zinc blende cadmium(II) telluride [F-43m], substitutional tin on the cadmium site, in its lowest form at each charge; HSE06 hybrid DFT (remark: not checked against measurements); ΔE^f (q = +2, EF = Ev, hydrostatic, ΔV/V0 = -1.5%) 66 meV; ΔE^f (q = +2, EF = Ev, hydrostatic, ΔV/V0 = +1.5%) -65 meV; E_form(ε_biax = -2%) − E_form(ε_biax = 0), (001) plane, q = +2, EF = EV 170 meV; E_form(ε_biax = +2%) − E_form(ε_biax = 0), (001) plane, q = +2, EF = EV 119 meV; strain-induced shift in formation energy for charge state q = +2 with EF at the valence band maximum, uniaxial stress along [110], ε = -1% 94 meV; strain-induced shift in formation energy for charge state q = +2 with EF at the valence band maximum, uniaxial stress along [110], ε = +1% 32 meV
ZB gallium(III) arsenide, vacant gallium site neighboring substitutional nitrogen on the arsenic site, in its lowest form at each charge; HSE06 hybrid DFT; ΔE^f (q = -2, EF = Ev, hydrostatic, ΔV/V0 = -1.5%) -224 meV; ΔE^f (q = -2, EF = Ev, hydrostatic, ΔV/V0 = +1.5%) 196 meV; E_f(ε) − E_f(0) for charge state q = -2 with EF at the VBM, biaxial strain ε = +2% in the (001) plane, most favorable orientation -49 meV; change in defect formation energy at -1% strain under uniaxial stress along [110] for charge state -2, most favorable orientation, Fermi level at the VBM -267 meV; change in defect formation energy at +1% strain under uniaxial stress along [110] for charge state -2, most favorable orientation, Fermi level at the VBM -38 meV
corundum (aluminium oxide), substitutional zinc on the aluminum site neighboring substitutional silicon on the aluminum site, in its lowest form at each charge; HSE06 hybrid DFT (remark: not checked against measurements); change in defect formation energy at -1.5% volumetric strain under hydrostatic deformation, charge state 0 47 meV; change in defect formation energy at +1.5% volumetric strain under hydrostatic deformation, charge state 0 -47 meV; change in defect formation energy at -2% biaxial strain in the (001) plane for charge state 0 102 meV; change in defect formation energy at +2% biaxial strain in the (001) plane for charge state 0 -103 meV; formation enthalpy change of the defect in charge state 0 with uniaxial loading along [100] to -1% strain, preferred orientation 17 meV; formation enthalpy change of the defect in charge state 0 with uniaxial loading along [100] to +1% strain, preferred orientation -19 meV
bixbyite indium sesquioxide [Ia-3], vacant indium site neighboring substitutional gallium on the indium site, in its lowest form at each charge; HSE06 hybrid DFT (remark: not checked against measurements); ΔE^f (q = -3, EF = Ev, hydrostatic, ΔV/V0 = -1.5%) 17 meV; ΔE^f (q = -3, EF = Ev, hydrostatic, ΔV/V0 = +1.5%) -39 meV; E_f(ε) − E_f(0) for charge state q = -3 with EF at the VBM, biaxial strain ε = -2% in the (001) plane, most favorable orientation -167 meV; E_f(ε) − E_f(0) for charge state q = -3 with EF at the VBM, biaxial strain ε = +2% in the (001) plane, most favorable orientation -234 meV; change in defect formation energy at -1% strain under uniaxial stress along [110] for charge state -3, most favorable orientation, Fermi level at the VBM -49 meV; change in defect formation energy at +1% strain under uniaxial stress along [110] for charge state -3, most favorable orientation, Fermi level at the VBM -64 meV
elemental silicon-I, substitutional carbon dopant neighboring a substitutional bismuth dopant, in its lowest form at each charge; HSE06 hybrid DFT; ΔE^f (q = +1, EF = Ev, hydrostatic, ΔV/V0 = -1.5%) -74 meV; ΔE^f (q = +1, EF = Ev, hydrostatic, ΔV/V0 = +1.5%) 70 meV; E_f(ε) − E_f(0) for charge state q = +1 with EF at the VBM, biaxial strain ε = -2% in the (001) plane, most favorable orientation -37 meV; E_f(ε) − E_f(0) for charge state q = +1 with EF at the VBM, biaxial strain ε = +2% in the (001) plane, most favorable orientation 278 meV; change in defect formation energy at -1% strain under uniaxial stress along [110] for charge state +1, most favorable orientation, Fermi level at the VBM 35 meV; change in defect formation energy at +1% strain under uniaxial stress along [110] for charge state +1, most favorable orientation, Fermi level at the VBM 57 meV
C [Fd-3m], B on C's site next to Be on C's site, in its lowest form at each charge; HSE06 hybrid DFT (remark: the pair may not be bound); ΔE^f (q = -2, EF = Ev, hydrostatic, ΔV/V0 = -1.5%) 259 meV; ΔE^f (q = -2, EF = Ev, hydrostatic, ΔV/V0 = +1.5%) -259 meV; E_f(ε) − E_f(0) for charge state q = -2 with EF at the VBM, biaxial strain ε = -2% in the (001) plane, most favorable orientation 289 meV; E_f(ε) − E_f(0) for charge state q = -2 with EF at the VBM, biaxial strain ε = +2% in the (001) plane, most favorable orientation -1138 meV; change in defect formation energy at -1% strain under uniaxial stress along [110] for charge state -2, most favorable orientation, Fermi level at the VBM 5 meV; change in defect formation energy at +1% strain under uniaxial stress along [110] for charge state -2, most favorable orientation, Fermi level at the VBM -311 meV